Relaxed structures from a DFT study of interstitial O near the interface of orthorhombic Hf0.5Zr0.5O2(100) on amorphous SiO2

They can include metastable forms and reference structures, such as a clean host or a free molecule. Learned potentials proposed many of the starting structures, and made any amorphous part.

A periodic cell (Hf25O175Si37Zr25), relaxed in r2SCAN:
262
Lattice="11.3069 0 0 0.0483 11.343 0 0 0 25.8547" pbc="T T T"
O 11.171 10.254 0.03
O 2.882 5.999 0.114
O 6.685 1.085 0.187
O 4.964 7.639 0.186
O 7.266 8.862 0.231
O 9.269 1.904 0.273
O 0.354 6.781 0.28
O 4.837 4.091 0.403
O 2.433 10.896 0.385
Zr 9.091 4.128 0.942
Zr 2.4 1.835 0.966
Hf 1.096 4.978 0.957
Hf 3.558 9.241 0.968
Zr 11.266 8.583 1.181
Zr 4.632 5.827 1.278
Zr 6.768 10.699 1.292
Hf 10.41 0.621 1.401
Hf 5.868 2.768 1.392
Hf 8.204 7.398 1.365
O 8.738 10.782 1.733
O 4.205 1.597 1.828
O 10.902 3.681 1.815
O 6.586 6.198 1.836
O 1.855 8.481 1.839
O 0.882 1.087 2.428
O 7.662 3.315 2.434
O 5.224 10.102 2.382
O 1.997 3.404 2.454
O 9.86 7.93 2.54
O 3.121 5.596 2.59
O 8.881 5.612 2.568
O 4.15 7.896 2.61
O 10.959 10.229 2.636
O 6.43 1.031 2.787
O 0.663 6.137 2.9
O 7.44 8.713 2.917
O 5.258 4.102 2.982
O 9.772 1.613 3.113
O 2.949 10.782 3.186
Zr 0.235 2.86 3.613
Zr 7.057 5.123 3.647
Zr 2.4 7.341 3.586
Zr 4.524 0.529 3.729
Zr 9.212 9.698 3.718
Hf 5.631 8.591 3.928
Hf 1.117 10.871 3.896
Hf 7.925 1.815 4.023
Hf 3.411 4.142 4.007
Hf 10.288 6.324 4.005
O 1.054 8.681 4.389
O 3.537 2.143 4.486
O 10.303 4.249 4.488
O 5.814 6.534 4.45
O 8.063 11.113 4.522
O 0.623 1.274 5.042
O 5.138 10.289 5.016
O 7.283 3.558 5.062
O 2.741 5.863 5.11
O 9.554 8.105 5.055
O 1.623 3.662 5.216
O 8.459 5.84 5.213
O 3.938 8.08 5.232
O 10.656 10.418 5.238
O 6.154 1.298 5.388
O 9.201 2.024 5.744
O 4.676 4.293 5.728
O 0.112 6.509 5.744
O 6.987 8.8 5.658
O 3.047 0.143 5.841
O 2.061 10.468 5.753
Zr 2.3 2.048 6.348
Zr 9.118 4.096 6.293
Zr 4.586 6.346 6.284
Zr 0.08 8.645 6.254
Zr 6.863 10.881 6.297
Hf 10.403 0.653 6.615
Hf 8.138 7.438 6.595
Hf 5.861 2.91 6.69
Hf 1.347 5.219 6.682
Hf 3.696 9.575 6.662
O 6.445 6.247 7.107
O 1.937 8.354 7.108
O 10.956 3.974 7.16
O 8.703 10.863 7.175
O 4.123 1.896 7.29
O 0.884 1.161 7.599
O 9.915 7.98 7.647
O 7.645 3.445 7.729
O 3.163 5.674 7.708
O 5.437 10.249 7.693
O 11.075 10.24 7.81
O 8.8 5.709 7.85
O 4.322 7.981 7.882
O 6.519 1.187 8.01
O 1.976 3.471 7.969
O 7.534 8.586 8.335
O 9.786 1.757 8.431
O 5.272 4.024 8.447
O 0.751 6.24 8.402
O 3.076 10.743 8.405
Zr 6.962 5.254 8.926
Zr 2.514 7.434 8.913
Zr 9.242 9.768 8.885
Zr 4.743 0.646 8.975
Zr 0.168 2.922 8.983
Hf 10.209 6.458 9.202
Hf 1.234 10.857 9.155
Hf 5.731 8.734 9.327
Hf 7.939 1.95 9.364
Hf 3.455 4.059 9.369
O 1.208 8.787 9.641
O 5.724 6.644 9.709
O 10.302 4.383 9.835
O 3.536 1.986 10.011
O 8.294 11.298 9.981
O 0.64 1.245 10.122
O 9.613 8.193 10.25
O 2.748 5.834 10.282
O 5.156 10.489 10.3
O 7.312 3.73 10.429
O 8.425 6.012 10.425
O 10.729 10.414 10.361
O 3.908 8.227 10.562
O 6.202 1.483 10.659
O 1.607 3.569 10.656
O 11.321 6.579 11.039
O 7.036 8.979 10.967
O 4.674 4.319 11.074
O 2.256 10.859 11.137
O 9.179 2.234 11.154
Zr 2.185 1.58 11.54
Zr 9.046 4.31 11.519
Zr 4.473 6.431 11.477
Zr 0.16 8.701 11.456
Hf 10.011 0.441 11.675
Zr 6.759 10.995 11.712
Hf 1.242 5.296 11.876
Hf 8.26 7.593 11.861
Hf 5.918 3.068 12.135
O 6.407 6.408 12.181
O 1.858 8.256 12.293
Hf 3.38 9.546 12.314
O 10.874 4.023 12.533
O 0.275 1.509 12.628
O 8.49 11.143 12.615
O 3.02 5.834 12.861
O 9.915 8.217 12.899
O 3.487 0.996 12.982
O 8.796 5.842 13.021
O 11.002 10.362 12.952
O 5.194 10.406 13.122
O 6.099 1.293 13.173
O 4.636 7.776 13.206
O 1.899 3.298 13.294
O 7.463 3.84 13.252
Si 0.282 2.899 13.431
O 4.539 3.439 13.598
Si 6.128 7.276 13.595
O 7.313 8.325 13.554
Si 4.806 0.52 13.812
O 0.808 5.881 13.802
Si 10.362 9.316 14.031
Si 7.827 5.184 14.17
O 2.726 9.889 14.182
Si 3.169 3.529 14.408
Si 2.288 6.147 14.351
O 6.508 6.06 14.644
O 0.33 8.749 14.831
O 11.025 2.702 14.882
O 9.227 9.632 15.14
O 2.897 4.905 15.203
O 2.557 7.468 15.215
Si 1.901 8.956 15.192
O 4.76 0.676 15.437
O 2.86 2.361 15.492
O 8.712 4.986 15.502
O 0.366 0.294 15.968
Si 11.066 1.767 16.2
Si 4.097 1.837 16.388
O 9.536 7.364 16.446
O 9.517 1.569 16.617
O 5.061 3.152 16.553
Si 9.235 8.955 16.628
Si 9.431 5.777 16.733
O 1.813 9.573 16.709
O 10.828 5.021 17.06
Si 0.565 10.506 17.149
O 0.56 2.629 17.307
O 7.505 3.071 17.344
O 7.807 9.153 17.423
O 10.473 9.688 17.401
Si 6.042 3.576 17.768
O 3.658 1.408 17.894
Si 8.712 2.169 17.88
Si 11.109 3.81 18.117
O 8.647 5.575 18.115
O 6.1 5.155 18.154
O 0.815 0.011 18.5
O 8.095 0.942 18.715
O 9.758 3.101 18.71
Si 7.094 8.913 18.889
Si 7.345 5.807 19.005
O 5.56 2.74 19.066
O 5.48 9.065 19.169
O 0.713 4.316 19.323
O 7.322 7.378 19.295
Si 4.247 1.845 19.36
O 1.321 6.892 19.673
O 7.812 9.942 19.908
Si 8.464 0.046 20.002
O 0.589 9.367 20.038
Si 0.335 10.944 19.974
O 4.693 0.516 20.137
O 10.086 11.228 20.118
O 3.298 2.652 20.416
O 7.482 5.046 20.416
Si 1.187 5.429 20.359
O 3.11 8.726 20.42
Si 1.574 8.229 20.559
Si 4.719 8.79 20.599
O 2.641 5.093 20.949
O 1.014 0.422 21.14
O 5.09 4.353 21.223
O 7.989 0.842 21.3
O 5.231 7.431 21.323
Si 3.579 3.899 21.453
O 0.173 5.525 21.624
Si 4.691 0.146 21.719
Si 6.602 4.6 21.692
O 5.103 9.926 21.695
O 1.071 7.939 22.078
O 7.245 3.24 22.255
O 3.27 0.376 22.392
Si 7.233 1.646 22.439
O 5.731 1.068 22.541
Si 1.701 0.632 22.572
O 6.536 5.758 22.827
Si 0.451 6.613 22.8
Si 5.495 7.003 22.866
O 3.387 3.659 23.05
O 1.409 2.116 23.153
O 4.111 6.649 23.608
O 10.404 6.758 23.662
O 6.196 8.207 23.718
O 1.225 10.903 23.68
O 8.051 1.383 23.813
O 1.623 6.178 23.809
Si 2.51 2.837 24.145
Si 2.839 6.91 24.606
O 3.302 1.716 24.983
O 2.684 8.448 25.088
Si 5.9 8.677 25.216
Si 7.875 1.918 25.299
Si 10.191 6.434 25.252
Si 1.126 11.088 25.268
O 1.863 3.576 25.495
O 10.676 4.796 25.526
O 5.203 10.096 25.588
O 7.396 3.422 25.651
O 0.571 1.214 25.77
O 8.628 5.898 25.791
O 9.678 7.977 25.835

A periodic cell (Hf25O175Si37Zr25), relaxed in r2SCAN:
262
Lattice="11.3069 0 0 0.0483 11.343 0 0 0 25.8547" pbc="T T T"
O 9.669 7.976 0.021
O 11.182 10.241 0.027
O 2.874 5.997 0.095
O 6.726 1.069 0.167
O 4.935 7.659 0.206
O 7.255 8.832 0.243
O 9.298 1.889 0.287
O 0.343 6.781 0.29
O 4.87 4.121 0.427
O 2.436 10.913 0.35
Zr 2.403 1.813 0.915
Hf 1.092 4.982 0.93
Zr 9.084 4.13 0.97
Hf 3.542 9.292 1.05
Zr 11.284 8.583 1.198
Zr 4.625 5.868 1.272
Zr 6.835 10.682 1.27
Hf 10.458 0.595 1.415
Hf 5.909 2.775 1.364
Hf 8.201 7.385 1.416
O 8.8 10.743 1.726
O 4.231 1.608 1.765
O 10.892 3.712 1.831
O 6.567 6.19 1.883
O 1.865 8.41 1.859
O 0.92 1.075 2.443
O 7.65 3.319 2.429
O 1.975 3.386 2.385
O 5.287 10.089 2.375
O 3.105 5.582 2.555
O 8.854 5.609 2.616
O 9.889 7.916 2.563
O 6.464 1.01 2.747
O 4.163 7.888 2.654
O 11.038 10.226 2.682
O 0.675 6.135 2.931
O 7.469 8.729 2.936
O 2.996 10.672 2.998
O 9.781 1.615 3.093
O 5.236 4.044 3.054
Zr 4.566 0.486 3.593
Zr 0.208 2.837 3.618
Zr 2.415 7.326 3.624
Zr 6.997 5.118 3.73
Zr 9.281 9.691 3.724
Hf 3.308 4.029 3.855
Hf 5.646 8.634 3.946
Hf 7.951 1.794 4.015
Hf 10.29 6.293 4.019
Hf 1.256 10.896 3.978
O 3.3 1.868 4.343
O 10.312 4.242 4.513
O 5.862 6.653 4.475
O 1.233 8.795 4.469
O 8.109 11.087 4.524
O 0.5 1.285 5.042
O 7.381 3.502 5.041
O 5.066 10.368 5.04
O 2.918 5.759 5.091
O 9.585 8.081 5.061
O 1.622 3.587 5.177
O 3.897 8.175 5.242
O 6.217 1.265 5.35
O 8.455 5.825 5.26
O 10.726 10.381 5.273
O 4.356 3.569 5.633
O 0.265 6.524 5.681
O 6.974 8.831 5.673
O 2.435 11.071 5.737
O 9.2 1.997 5.764
O 5.317 4.628 5.892
Zr 2.33 1.827 6.266
Zr 9.124 4.067 6.307
Zr 4.584 6.556 6.332
Zr 0.105 8.634 6.267
Zr 6.884 10.861 6.304
Hf 10.402 0.635 6.621
Hf 1.42 5.138 6.644
Hf 8.143 7.444 6.613
Hf 3.652 9.752 6.646
Hf 5.914 2.749 6.748
O 1.949 8.55 7.125
O 4.15 1.562 7.208
O 10.989 3.99 7.16
O 6.443 6.369 7.18
O 8.713 10.842 7.182
O 0.87 1.147 7.609
O 9.927 7.957 7.648
O 3.198 5.692 7.679
O 5.435 10.243 7.695
O 7.667 3.435 7.761
O 11.07 10.226 7.837
O 2.049 3.406 7.918
O 8.79 5.7 7.854
O 4.286 8.037 7.888
O 6.571 1.152 8.029
O 0.781 6.256 8.341
O 7.548 8.614 8.342
O 9.8 1.763 8.441
O 3.079 10.77 8.439
O 5.247 3.874 8.468
Zr 6.951 5.227 8.918
Zr 2.511 7.45 8.903
Zr 9.25 9.758 8.903
Zr 4.762 0.634 9.019
Zr 0.211 2.905 8.951
Hf 10.233 6.43 9.183
Hf 1.227 10.845 9.168
Hf 5.733 8.721 9.317
Hf 7.975 1.948 9.396
Hf 3.446 4.045 9.377
O 5.7 6.615 9.7
O 1.211 8.774 9.657
O 10.316 4.363 9.822
O 3.534 1.973 10.014
O 8.327 11.296 10.007
O 0.641 1.234 10.129
O 9.628 8.167 10.244
O 2.744 5.839 10.271
O 5.166 10.457 10.31
O 7.31 3.721 10.445
O 8.42 5.996 10.406
O 10.739 10.396 10.386
O 1.615 3.564 10.632
O 3.905 8.217 10.563
O 6.21 1.461 10.671
O 11.328 6.558 11.025
O 7.052 8.969 10.957
O 4.67 4.31 11.083
O 9.179 2.228 11.18
O 2.264 10.85 11.152
Zr 2.187 1.564 11.545
Zr 9.057 4.307 11.513
Zr 4.47 6.421 11.473
Zr 0.159 8.682 11.468
Hf 10.013 0.428 11.691
Zr 6.768 10.975 11.73
Hf 8.263 7.578 11.847
Hf 1.252 5.285 11.87
Hf 5.922 3.061 12.144
O 6.407 6.408 12.171
O 1.858 8.24 12.303
Hf 3.382 9.527 12.325
O 10.885 4.016 12.523
O 0.281 1.501 12.637
O 8.493 11.134 12.636
O 3.022 5.827 12.863
O 9.911 8.207 12.899
O 3.494 1.003 12.988
O 8.8 5.834 13.014
O 11.002 10.352 12.965
O 5.192 10.403 13.131
O 6.107 1.287 13.184
O 4.636 7.774 13.204
O 1.907 3.296 13.284
O 7.465 3.836 13.258
Si 0.29 2.897 13.429
O 7.314 8.327 13.539
O 4.547 3.439 13.609
Si 6.131 7.277 13.585
Si 4.81 0.52 13.819
O 0.806 5.878 13.792
Si 10.353 9.305 14.036
Si 7.83 5.183 14.168
O 2.718 9.883 14.185
Si 2.283 6.143 14.348
Si 3.171 3.527 14.408
O 6.511 6.062 14.636
O 0.319 8.736 14.838
O 11.037 2.717 14.883
O 9.214 9.625 15.139
O 2.888 4.902 15.203
O 2.549 7.463 15.217
Si 1.89 8.95 15.195
O 4.76 0.678 15.444
O 2.855 2.359 15.491
O 8.71 4.995 15.506
O 0.358 0.302 15.961
Si 11.063 1.776 16.197
Si 4.093 1.841 16.391
O 9.524 7.37 16.459
O 9.51 1.582 16.599
O 5.046 3.164 16.554
Si 9.22 8.961 16.634
Si 9.421 5.783 16.743
O 1.799 9.575 16.709
O 10.817 5.026 17.067
Si 0.553 10.513 17.142
O 0.549 2.635 17.315
O 7.493 3.081 17.325
O 7.792 9.164 17.427
O 10.459 9.699 17.398
Si 6.035 3.589 17.762
O 3.662 1.408 17.897
Si 8.697 2.173 17.86
Si 11.09 3.812 18.123
O 8.639 5.579 18.127
O 6.095 5.166 18.155
O 0.8 0.024 18.489
O 8.077 0.94 18.685
O 9.736 3.098 18.704
Si 7.075 8.925 18.892
Si 7.335 5.818 19.014
O 5.561 2.754 19.062
O 5.459 9.072 19.17
O 0.676 4.319 19.342
O 7.31 7.391 19.297
Si 4.25 1.857 19.36
O 1.276 6.902 19.676
O 7.788 9.96 19.91
Si 8.443 0.064 19.987
O 0.568 9.383 20.025
Si 0.314 10.959 19.96
O 4.712 0.541 20.149
O 10.066 11.246 20.107
O 3.288 2.67 20.4
O 7.468 5.065 20.431
Si 1.152 5.441 20.368
O 3.084 8.722 20.42
Si 1.541 8.24 20.556
Si 4.693 8.795 20.598
O 2.616 5.111 20.936
O 1.001 0.439 21.12
O 5.07 4.381 21.203
O 7.968 0.884 21.271
O 5.217 7.443 21.325
Si 3.561 3.921 21.432
O 0.151 5.539 21.643
Si 4.688 0.157 21.727
Si 6.575 4.619 21.699
O 5.072 9.932 21.695
O 1.025 7.964 22.074
O 7.202 3.254 22.268
O 3.259 0.404 22.377
Si 7.228 1.659 22.441
Si 1.687 0.646 22.551
O 5.739 1.048 22.57
O 6.498 5.771 22.84
Si 0.419 6.639 22.811
Si 5.468 7.026 22.874
O 3.37 3.681 23.029
O 1.39 2.129 23.132
O 4.076 6.699 23.609
O 10.374 6.778 23.679
O 6.174 8.223 23.732
O 1.209 10.909 23.651
O 8.087 1.399 23.792
O 1.597 6.223 23.818
Si 2.496 2.851 24.116
Si 2.812 6.954 24.622
O 3.301 1.729 24.939
O 2.652 8.481 25.134
Si 5.878 8.686 25.234
Si 1.123 11.073 25.24
Si 7.92 1.909 25.291
Si 10.172 6.441 25.27
O 1.85 3.573 25.472
O 10.663 4.801 25.523
O 7.418 3.408 25.643
O 5.208 10.111 25.617
O 0.573 1.202 25.755
O 8.616 5.897 25.827

A periodic cell (Hf25O175Si37Zr25, charge +1, net moment 1 μB), relaxed in r2SCAN:
262
Lattice="11.3069 0 0 0.0483 11.343 0 0 0 25.8547" pbc="T T T"
O 2.877 5.983 0.016
O 11.191 10.275 0.027
O 6.752 1.104 0.116
O 4.781 7.75 0.212
O 7.211 8.825 0.248
O 9.329 1.907 0.295
O 4.89 4.157 0.347
O 0.383 6.782 0.276
O 2.461 10.849 0.319
Zr 2.445 1.853 0.965
Zr 9.143 4.132 0.976
Hf 1.116 4.998 1.003
Zr 4.657 5.892 1.236
Zr 11.327 8.604 1.176
Zr 6.904 10.746 1.221
Hf 5.912 2.823 1.333
Hf 3.661 9.484 1.292
Hf 10.499 0.624 1.441
Hf 8.251 7.423 1.385
O 4.291 1.541 1.73
O 1.966 8.413 1.713
O 8.837 10.73 1.692
O 6.593 6.265 1.807
O 10.969 3.694 1.854
O 7.669 3.353 2.428
O 5.413 10.108 2.425
O 0.982 1.09 2.481
O 2.088 3.41 2.505
O 3.113 5.678 2.508
O 9.944 7.94 2.546
O 8.898 5.63 2.588
O 6.559 1.042 2.693
O 4.219 7.947 2.718
O 11.076 10.249 2.676
O 5.264 4.214 2.905
O 0.693 6.169 2.918
O 7.528 8.659 2.986
O 3.049 10.6 2.994
O 9.813 1.632 3.105
Zr 4.729 0.444 3.586
Zr 7.068 5.152 3.636
Zr 2.434 7.406 3.606
Zr 0.304 2.86 3.659
Zr 9.301 9.7 3.725
Hf 7.976 1.825 4.027
Hf 3.423 4.29 3.97
Hf 10.314 6.324 4.032
Hf 5.717 8.582 4.018
Hf 1.263 10.911 4.015
O 4.172 2.373 4.287
O 1.208 8.795 4.432
O 3.123 1.389 4.506
O 10.386 4.258 4.527
O 5.853 6.566 4.482
O 8.109 11.095 4.508
O 7.283 3.578 5.026
O 0.47 1.313 5.087
O 2.728 5.905 5.083
O 9.581 8.108 5.064
O 5.056 10.354 5.056
O 1.818 3.531 5.246
O 8.487 5.835 5.228
O 6.264 1.278 5.344
O 3.959 8.111 5.286
O 10.726 10.402 5.261
O 4.718 4.385 5.708
O 0.183 6.533 5.733
O 6.979 8.825 5.704
O 9.162 2.034 5.761
O 2.292 10.952 5.825
Zr 9.103 4.091 6.318
Zr 4.585 6.389 6.327
Zr 0.083 8.655 6.289
Zr 6.862 10.9 6.329
Zr 2.233 1.774 6.431
Hf 10.339 0.64 6.631
Hf 5.821 2.912 6.615
Hf 8.142 7.43 6.617
Hf 3.634 9.676 6.647
Hf 1.353 5.14 6.668
O 4.131 1.738 7.128
O 6.441 6.274 7.128
O 1.925 8.501 7.128
O 10.962 3.962 7.159
O 8.688 10.839 7.179
O 0.773 1.129 7.669
O 7.591 3.452 7.692
O 3.131 5.663 7.686
O 9.908 7.959 7.654
O 5.4 10.243 7.683
O 11.036 10.219 7.84
O 8.787 5.691 7.857
O 4.265 7.999 7.9
O 6.515 1.174 7.985
O 1.977 3.386 7.976
O 7.521 8.575 8.343
O 9.738 1.783 8.428
O 5.217 3.953 8.407
O 0.745 6.235 8.363
O 3.046 10.858 8.389
Zr 6.934 5.226 8.929
Zr 2.493 7.426 8.911
Zr 9.215 9.745 8.918
Zr 4.751 0.651 8.986
Zr 0.152 2.903 9.005
Hf 10.208 6.435 9.209
Hf 1.206 10.831 9.187
Hf 5.702 8.716 9.317
Hf 7.911 1.94 9.361
Hf 3.422 4.045 9.378
O 5.684 6.612 9.69
O 1.196 8.772 9.655
O 10.293 4.374 9.838
O 3.512 1.976 9.989
O 8.268 11.289 9.967
O 0.605 1.224 10.149
O 2.722 5.828 10.277
O 9.603 8.167 10.255
O 5.144 10.478 10.276
O 7.293 3.713 10.416
O 8.4 5.993 10.418
O 10.704 10.391 10.386
O 6.173 1.468 10.649
O 3.891 8.216 10.564
O 1.591 3.552 10.663
O 11.309 6.558 11.039
O 7.02 8.964 10.957
O 4.659 4.304 11.061
O 2.243 10.842 11.142
O 9.159 2.219 11.157
Zr 2.173 1.562 11.549
Zr 9.026 4.294 11.524
Zr 4.448 6.418 11.476
Zr 0.141 8.679 11.479
Hf 10.007 0.433 11.693
Zr 6.745 10.975 11.708
Hf 1.224 5.276 11.889
Hf 8.239 7.578 11.864
Hf 5.893 3.051 12.139
O 6.382 6.409 12.17
O 1.842 8.231 12.3
Hf 3.363 9.523 12.335
O 10.855 4.002 12.542
O 0.272 1.49 12.638
O 8.475 11.123 12.606
O 3.007 5.809 12.864
O 9.895 8.206 12.908
O 3.479 0.98 12.981
O 8.772 5.829 13.017
O 10.993 10.347 12.966
O 5.182 10.391 13.117
O 6.09 1.276 13.166
O 7.439 3.832 13.24
O 4.61 7.77 13.202
O 1.882 3.28 13.306
Si 0.267 2.879 13.444
O 4.519 3.42 13.593
Si 6.103 7.271 13.59
O 7.292 8.317 13.552
Si 4.801 0.504 13.814
O 0.796 5.86 13.809
Si 10.352 9.301 14.045
Si 7.797 5.175 14.166
O 2.709 9.87 14.191
Si 3.155 3.504 14.418
Si 2.279 6.121 14.357
O 6.474 6.047 14.631
O 0.321 8.719 14.833
O 11 2.654 14.886
O 2.885 4.881 15.21
O 2.555 7.444 15.212
Si 1.89 8.925 15.199
O 9.226 9.637 15.152
O 4.761 0.661 15.438
O 2.857 2.335 15.501
O 8.673 4.977 15.5
O 0.361 0.25 16.002
Si 11.049 1.721 16.207
Si 4.104 1.824 16.394
O 9.512 7.355 16.421
O 5.061 3.147 16.534
O 9.502 1.528 16.627
Si 9.226 8.946 16.634
Si 9.415 5.77 16.716
O 1.811 9.525 16.719
O 10.81 4.995 17.006
Si 0.569 10.456 17.175
O 0.548 2.594 17.301
O 7.504 3.078 17.319
O 7.801 9.165 17.421
O 10.475 9.643 17.425
Si 6.045 3.598 17.738
O 3.689 1.404 17.91
Si 8.697 2.166 17.871
Si 11.098 3.797 18.075
O 6.111 5.182 18.1
O 8.663 5.59 18.12
O 0.906 11.256 18.543
O 8.055 0.959 18.716
O 9.75 3.101 18.69
Si 7.086 8.933 18.885
Si 7.34 5.824 18.979
O 5.561 2.803 19.061
O 0.731 4.332 19.245
O 5.472 9.113 19.166
O 7.296 7.393 19.278
Si 4.272 1.88 19.367
O 1.309 6.925 19.667
O 7.812 9.95 19.912
Si 8.45 0.062 19.994
Si 0.324 10.943 20.017
O 10.077 11.263 20.082
O 4.761 0.584 20.174
O 0.545 9.373 20.247
Si 1.14 5.441 20.305
O 3.303 2.683 20.41
O 7.456 5.059 20.391
O 3.1 8.746 20.427
Si 1.581 8.218 20.613
Si 4.71 8.834 20.59
O 2.552 5.089 20.986
O 0.986 0.495 21.143
O 5.044 4.449 21.212
O 7.98 0.859 21.294
O 5.246 7.479 21.306
Si 3.553 3.93 21.45
O 0.041 5.529 21.506
Si 4.706 0.187 21.745
Si 6.572 4.632 21.666
O 5.07 9.957 21.708
O 1.18 7.803 22.146
O 7.177 3.258 22.231
O 3.268 0.445 22.378
Si 7.243 1.669 22.439
Si 1.696 0.685 22.562
O 5.764 1.043 22.618
O 6.547 5.797 22.808
Si 0.41 6.489 22.755
Si 5.489 7.022 22.835
O 3.412 3.659 23.054
O 1.398 2.156 23.182
O 4.072 6.589 23.493
O 1.563 5.838 23.695
O 10.416 6.723 23.671
O 1.232 10.934 23.663
O 8.144 1.466 23.776
O 6.079 8.222 23.769
Si 2.524 2.857 24.155
Si 2.756 6.657 24.413
O 2.36 8.229 24.815
O 3.316 1.724 24.977
Si 7.963 1.952 25.276
Si 10.217 6.435 25.27
Si 5.806 8.71 25.268
Si 1.142 11.101 25.251
O 1.909 3.58 25.543
O 10.712 4.793 25.562
O 7.46 3.445 25.656
O 5.192 10.162 25.674
O 0.625 1.224 25.805
O 8.671 5.904 25.827
O 9.717 7.996 25.844
